Simulation summary

## gaseous CF3CH2CHF2, name: 1,1,1,3,3-pentafluoropropane
CCSD(T)//ωB97X-D3(BJ) results
IP_vert: 13.29 eV